Simulation summary

At the r²SCAN level, Ta2Re3Mn (P63/mmc) shows a ρ of 17.16 g cm⁻³, an energy above the lowest-energy combination of other phases of 147 meV per atom, an energy of cohesion of 7.16 eV/atom and a density of states at the Fermi level of 0.82 per eV per atom. According to r²SCAN, a gallium interstitial in Mo₃Zn₃N (Fd3̄m, #227) (remark: with one Zn atom pushed out of its site, with the framework broken) has a Ga–host binding energy for a single guest atom of -4.09 eV. At the RPBE level, Ca₂Pd₃Ga (R3̄m, #166) (slab: large) (remark: −1.39 eV and −1.16 eV on other faces) shows an energy of oxygen adsorption with the revised Perdew–Burke–Ernzerhof (RPBE) functional of -0.82 eV. According to r²SCAN, Ca₂Fe₂O₇ (Fd3̄m, #227) has a max. atomic moment of 2.38 μB, a magnetic polarization J of 0.58 T, an abs(P(EF)) of 26 % and a lowest energy among non-FM spin configurations, referenced to FM of 7 meV per magnetic atom. At the r²SCAN level, ZrTiMo (Imma) shows a net spin moment of 0.00 μ_B/atom. At the HSE level, Cs₂₄Cr₇NbO₂₈ (P1, #1) (remark: the magnetic order is undecided) shows a max. atomic moment of 2.15 μB, a magnetic polarization J of 0.02 T and a lowest energy among non-FM spin configurations, referenced to FM of -19 meV per magnetic atom. According to r²SCAN, Rh₅Si₃ (Pbam, #55) has a charge-current spin polarization Pj (majority spin positive) of 0.00 %, a minimum plasma energy ħω_p over all directions of 2.12 eV, a ħω_p (largest principal component) of 3.03 eV, a resistivity–mean free path product of 19.3 10⁻¹⁶ Ω m², a ρ × λ (best axis) of 16.4 10⁻¹⁶ Ω m² and a ρλ along the worst axis of 29.8 10⁻¹⁶ Ω m². According to r²SCAN, a neutral oxygen vacancy in epsilon-Ag₂V₄O₁₁ (C2/m, #12) (O-rich) has a defect formation energy of 1.40 eV. At the a calculation of effective masses (r2SCAN on HSE06's structure, without spin-orbit coupling) level, GaAlN₂ (P3m1, #156) shows an absolute CBM offset between spin channels of 0.00 eV, a CB to CB+1 separation ΔE at the CBM k-point of 2.84 eV, a minimum splitting between the top two valence bands near the VBM of 0.00 eV, a mh* along the lightest direction of 1.35 m0, a mh* along the heaviest direction of 3.31 m0 and an absolute VBM offset between spin channels of 0.00 eV. At the r²SCAN level, AgNb₁₄O₃₆ (Immm, #71) shows an E_f of -2.76 eV/atom. At the r²SCAN level, YZr4N5 (I4/m) shows a ρ of 6.97 g cm⁻³, an energy above the lowest-energy combination of other phases of 30 meV per atom, an energy of cohesion of 7.01 eV/atom and a density of states at the Fermi level of 0.31 per eV per atom. According to DD-r2SCANH with spin-orbit coupling, Ca₄ZrN₄ (P1̄, #2) has a calculated band gap of 2.68 eV. In experiments on CdS (P63mc), the electronic permittivity is 5.2. According to r²SCAN, wurtzite CdS has an optical dielectric constant calculated with r2SCAN of 5.39. According to DD-r2SCANH with spin-orbit coupling, InAlP₂ (P4̄m2, #115) has a DD-r²SCANH Eg(min. direct) − Eg(fundamental) of 0.25 eV. At the r²SCAN level, a Ca₂AgGa(001) slab (Amm2, #38) shows a ΔE_ads of undissociated NH₃ at the r²SCAN level of -0.76 eV. According to r2SCANh, Ba₈Sr₈Ti₁₅GeO₄₈ (Imm2, #44) has a net spin moment of 0.00 μ_B/atom. According to r²SCAN, Zr₂Ru₅Si₃ (R3̄m, #166) has a K0 of 242 GPa. At the r2SCAN+rVV10 level, a neutral selenium vacancy in Pb₂SiSe₄ (P2₁/c, #14) (Se-rich) shows a defect formation energy of 2.19 eV. According to r²SCAN, a HfZrC(311̄) slab (C2/m, #12) has a work function Φ of 3.62 eV. At the r2SCAN+rVV10 level, La₄GaI₅ (C2/m, #12) shows an E_f of -1.43 eV/atom. At the r2SCAN+rVV10 level, Y₇Te₂ (Pnma, #62) shows a ρ of 5.19 g cm⁻³, an energy above the lowest-energy combination of other phases of 48 meV per atom, an energy of cohesion of 4.61 eV/atom and a density of states at the Fermi level of 0.51 per eV per atom. At the r²SCAN level, a cubic LaAlO₃(310) slab shows a surface energy σ of 1.80 J/m². At the r²SCAN level, Sc3Ga2Ge3 (I4cm) shows a shear modulus μ of 40 GPa and a Young's modulus E of 104 GPa. According to r²SCAN, Fe2Al3 (I4/mmm) has a K0 of 123 GPa.